Simulation summary

r2SCAN meta-GGA predicts that rhombohedral Rb6OsF12 [R-3] has a cohesive energy with SOC of 3.68 eV atom⁻¹.